Calculated properties

- MgGe2 in P42/mnm: DFT-LDA mean atomic volume 23.6 A^3/atom
- HNbS$_2$ in R3m: PBEsol+DMFT highest long-lived on-site d-electron moment in the paramagnetic (PM) phase 0.064 Bohr magnetons, max. d-shell μ$_{inst}$ 1.643 Bohr magnetons
- SeSn$_2$Te, free-standing 2D crystal: evGW0@r²SCAN calculated energy band gap 1.05 eV
- Co$_2$NiRu$_2$ in I4mm: rVV10 (remark: doubtful) magnetic moment 0.25 Bohr magnetons per atom
- Hg$_2$PbSeTe$_2$ in P3m1: SevenNet-0 (machine-learned potential) bulk modulus B 30 GPa
- AgGa$_5$Ru$_4$ in P4/mmm: PET-MAD-S 1.6 (machine-learned potential) formation energy per atom -0.28 eV per atom
- Pb3O4 in Pbam: HSE06 hybrid DFT calculated minimum direct band gap 2.645 eV, m$_h$* (harmonic average over directions) 0.666 m₀
- AlCoPtTi in Pmma: HSE06 hybrid DFT (remark: doubtful: it includes the strain energy of another functional's geometry) formation energy per atom -0.57 eV per atom
- As$_2$PtSrZn in I$\bar{4}$m2: PET-MAD-S 1.6 (machine-learned potential) elastic tensor component C$_{44}$ 7.14 GPa, Poisson's ratio (Voigt–Reuss–Hill average) 0.401, longitudinal acoustic velocity (polycrystalline average) 3.067 km/s, transverse wave speed c$_T$ in a polycrystalline solid 1.249 km/s, elastic-constant Debye temperature T$_D$ 153.1 K
- Ge$_2$O$_6$SrZn in R$\bar{3}$: r2SCAN meta-GGA elastic tensor component C$_{13}$ 35.50 GPa, elastic tensor component C$_{33}$ 189.8 GPa, elastic tensor component C$_{44}$ 26.69 GPa, Poisson's ratio (Voigt–Reuss–Hill average) 0.295, longitudinal acoustic velocity (polycrystalline average) 6.221 km/s, transverse wave speed c$_T$ in a polycrystalline solid 3.357 km/s
- I$_6$K$_2$Sn in P4/mnc: r2SCAN meta-GGA ρ 4.164 g/cc, average nearest-neighbor distance 3.076 Å, lattice parameter a 7.900 Å, c-axis length 12.25 Å, minimum Sn–neighbor distance d$_{min}$ 2.877 Å
- Al$_{10}$TiW in P312: HSE06 hybrid DFT transverse wave speed c$_T$ in a polycrystalline solid 4.135 km/s, elastic-constant Debye temperature T$_D$ 545.7 K
- AuBr$_3$FFe in P1: rev-vdW-DF2 formation energy per atom -0.75 eV per atom
- AlKSSe in P1: DFT (PBEsol) mean atomic volume 27.7 A^3/atom
- thortveitite-type Sc2Ge2O7 in C2/m, at 9 GPa: r²SCAN50 E$_{onset}$ (α = 10 μm⁻¹) 10.33 eV, optical reflectivity at a wavelength of 589 nm 6.230 %, refractive index at a wavelength of 589 nm 1.665, extinction coefficient k at 589 nm 0.000, refractive index at a wavelength of 193 nm 1.773, extinction coefficient k at 193 nm 0.000 [measured: Sc2Ge2O7 (C2/m) at ambient pressure: refractive index = 1.847]
- Cu3CS4 in I-42m: HISS calculated energy band gap 0.00 eV
- Ge3Sn2S3Te2 in Cm: r2SCAN meta-GGA (remark: doubtful: it includes the strain energy of another functional's geometry) formation energy per atom -0.17 eV per atom
- GeSi$_3$Sn$_2$ in P3m1, -3% biaxial strain in the (0001) plane: r2SCAN meta-GGA ε$_{zz}$ (z normal to the (0001) plane) 1.197 %
- SrBaHfVO6 in F-43m: MACE-MPA-0 (machine-learned potential) elastic tensor component C$_{11}$ 162.8 GPa, elastic tensor component C$_{12}$ 165.6 GPa, elastic tensor component C$_{44}$ 82.21 GPa
- chalcopyrite CuAlSe2 in I-42d, -0.5% uniaxial strain along [001]: HSE06 hybrid DFT average strain perpendicular to the loading direction 0.203 %
- C$_2$N$_2$Te$_3$ in Pnma: rev-vdW-DF2 conduction-band effective mass 0.62 m₀
- Ba$_4$O$_5$Pb in I4/m: SCAN+rVV10 mean atomic volume 20.2 A^3/atom
- HfMoS$_6$Sn in P3m1, at 2 GPa: r²SCAN+SOC calculated energy band gap 0.00 eV
- C$_8$H$_6$N$_2$O$_2$S$_4$ in P$\bar{1}$, at 6 GPa: HSEsol conduction-band effective mass 0.49 m₀